Calculations on the etch step (*Si)3SiF + H2O(g) → (*Si)2SiF(OH) + *SiH (H2O breaking the Si-Si back bond) on H-terminated Si(111) with one H per top-layer Si atom (1.15 nm² slab cell) with rev-vdW-DF2//r2SCAN+rVV10 (remark: not checked against measurements) yield a ΔE_ads before reaction (negative if bound) of -0.19 eV and a ΔE from the separated reactants to the product of -0.16 eV.
With HSE06-D3(BJ)//r2SCAN+rVV10, we obtain for the reaction O-H* + NbCl5 → O-NbCl4* + HCl (first ligand exchange) on α-cristobalite SiO₂(101) surface with 4.9 single silanol groups/nm² (A_cell = 1.63 nm²) (remark: not checked against measurements) a ΔE_ads of the pre-reaction complex (negative when bound) of -1.12 eV, an energy of the separated products relative to the separated reactants of -0.69 eV, a reaction energy at the best site found, after byproduct desorption and relative to the separated reactants of -0.60 eV, a relative energy of the adsorbed product state before desorption (separated reactants = 0) of -1.05 eV and a desorption energy E_des of the gaseous product of 0.36 eV.
With rev-vdW-DF2//r2SCAN+rVV10, we obtain for the reaction AsH3(g) → AsH2* + H* (dissociative adsorption) at the two atoms of one dimer (bare Si and bare Si) on clean Si(001)-2×1, with one Sb atom in the nearest like top site that isn't bonded to the site (2.36 nm² cell) (remark: not checked against measurements) an adsorption energy of the reactant before it reacts (negative values mean binding) of -0.79 eV and a ΔE_rxn from the separated reactants to the product of -2.33 eV.
Calculations on the ligand transfer F* + Sn(acac)2 → acac* + SnF(acac), which hands acac to a top Al atom (originally bonded to 3 O and 3 F) on fluorine-passivated α-Al₂O₃(0001) with 15.3 fluorine atoms per nm² (1.37 nm² slab cell) with rev-vdW-DF2//r2SCAN+rVV10 (remark: not checked against measurements) yield a ΔE_ads before reaction (negative if bound) of -0.56 eV and a net reaction energy including product desorption, relative to the separated reactants of 1.36 eV.
With rev-vdW-DF2//r2SCAN+rVV10, we obtain for the etch step (*Ge)2(*SiH)Ge(OH) + H2O(g) → (*Ge)(*SiH)Ge(OH)2 + *GeH (H2O breaking the Ge-Ge back bond) on (100)-oriented Si₀.₅Ge₀.₅ with a 2×1 surface whose dimer atoms each carry one H (A_cell = 1.22 nm²) (remark: not checked against measurements; one random arrangement of the alloy) a ΔE_ads prior to reaction (< 0 when bound) of -0.44 eV and a reaction energy ΔE_r (product relative to isolated reactants) of 0.37 eV.
With RPBE//r2SCAN+rVV10, we obtain for the reaction GaCl3(g) → GaCl2* + Cl* (dissociative adsorption) at the two atoms of one dimer (bare As and bare As) on clean β2(2×4)-reconstructed GaAs(001) (one of the top dimers, in-plane cell area 2.55 nm²) (remark: not checked against measurements) an adsorption energy of the reactant before it reacts (negative values mean binding) of -0.67 eV and a ΔE_rxn from the separated reactants to the product of 0.24 eV.
With r2SCAN+rVV10, we obtain for the reaction SiHCl3(g) → SiHCl2* + Cl* (dissociative adsorption; SiHCl2 goes to the C atom and Cl to the Si atom) at an atom of a step's edge and a top atom bonded to it (bare Si and bare C) on otherwise hydrogen-terminated 4H-SiC(000-1) surface with steps one bilayer high (in-plane supercell area 2.62 nm²) (remark: not checked against measurements) an adsorption energy of the reactant before it reacts (negative values mean binding) of -0.48 eV and a ΔE_rxn from the separated reactants to the product of -3.38 eV.
With HSE06-D3(BJ)//r2SCAN+rVV10 with a ωB97M-V cluster correction, we obtain for the reaction Ge2H6(g) → Ge2H5* + H* (dissociative adsorption) at two bonded surface atoms (bare Ge and bare Ge) on otherwise H-saturated Ge(110) (in-plane supercell area 1.36 nm²) (remark: not checked against measurements) an adsorption energy of the reactant before it reacts (negative values mean binding) of -0.53 eV and a ΔE_rxn from the separated reactants to the product of -1.97 eV.
Calculations on the etch step F2(g) → F (on a further H) + F (on a further N), with the surface's N-H parted, which frees HF (the first reaction of F2 near the Si-N back bond of (*N)SiF3; once the site has reacted with 2 HF) on amorphous Si3N4 with 4.3 F and 4.3 NH per nm² (at a site with one Si that starts bonded to F at 1.57, F at 1.58, F at 1.58 and N at 1.67 Å, 1.16 nm² cell) with HSE06-D3(BJ)//r2SCAN+rVV10 (remark: not checked against measurements; one patch of a glass that a learned potential made; one site of one small amorphous model; the surface is metastable, as it has a lower form) yield a ΔE_ads prior to reaction (< 0 when bound) of -0.04 eV.
Calculations on the etch step *Ga + *OH + HBr(g) → *Ga-Br + H2O(g) (HBr turning OH into H2O, with its Br going to Ga) on a-InGaZnO₄, surface OH number density = 6.9 per nm² (1.16 nm² slab cell) with ωB97M-V//r2SCAN+rVV10 (remark: not checked against measurements; one patch of a glass that a learned potential made; the surface is metastable, as it has a lower form) yield a ΔE_ads before reaction (negative if bound) of -0.35 eV, a net reaction energy including product desorption, relative to the separated reactants of -0.93 eV, a reaction energy with products still adsorbed, relative to the separated reactants of -1.58 eV and a desorption energy (E_des) of the gas-phase product of 0.65 eV.
Calculations on the ligand transfer F* + TiCl4 → Cl* + TiFCl3, which hands Cl to a top Al atom (originally bonded to 5 F) on α-AlF3(11-20) (1.39 nm² cell) with rev-vdW-DF2//r2SCAN+rVV10 (remark: not checked against measurements; a ligand has nearly transferred in the adsorbed state) yield a ΔE_ads before reaction (negative if bound) of -1.24 eV.
With RPBE//r2SCAN+rVV10, we obtain for the reaction O-InMe2* + H2O → O-InMe(OH)* + CH4 (co-reactant's ligand exchange; following O-H* + InMe3 → O-InMe2* + CH4; the grafted In is bonded to one O and one OH of the surface) on hydroxylated rutile SnO₂(110) (4.7 terminal OH nm⁻², 4.7 bridging OH nm⁻²) (in-plane supercell area 1.29 nm²) (remark: not checked against measurements; sensitive to the slab's thickness) an adsorption energy of the reactant before it reacts (negative values mean binding) of -0.30 eV, an overall reaction energy, from separated reactants to separated products of -0.90 eV, an energy change from separated reactants to products still adsorbed on the surface of -0.82 eV and an E_des of the gaseous product of -0.08 eV.
Calculations on the reaction H2O → OH* + H* (dissociative adsorption) on molybdenum (110) surface with half a monolayer of oxygen adsorbed in three-fold hollows in a (2×1) pattern (in-plane supercell area 1.12 nm²) with rev-vdW-DF2//r2SCAN+rVV10 (remark: not checked against measurements) yield an adsorption energy of the reactant before it reacts (negative values mean binding) of -0.66 eV, a ΔE_rxn from the separated reactants to the product of -0.81 eV and a reaction energy at the most stable site found, from separated reactants to product of -1.54 eV.
With r2SCAN+rVV10, we obtain for the reaction NH3(g) → NH2* + H* (dissociative adsorption; NH2 goes to the Al atom and H to the N atom) at two top atoms that surface each other across a trough (bare Al and bare N) on bare AlN(10-10) (in-plane supercell area 1.23 nm²) (remark: not checked against measurements) an adsorption energy of the reactant before it reacts (negative values mean binding) of -1.95 eV and a ΔE_rxn from the separated reactants to the product of -2.08 eV.
With HSE06-D3(BJ)//r2SCAN+rVV10, we obtain for the ligand transfer F* + SiCl2(CH3)2 → Cl* + SiFCl(CH3)2, which hands Cl to the added Hf atom (originally bonded to 6 F) on HfF₄(100) slab with one more HfF₄ unit (1.52 nm² slab cell) (remark: not checked against measurements) a ΔE_ads before reaction (negative if bound) of -0.72 eV, a net reaction energy including product desorption, relative to the separated reactants of -0.20 eV, a reaction energy with products still adsorbed, relative to the separated reactants of -1.03 eV and a desorption energy (E_des) of the gas-phase product of 0.83 eV.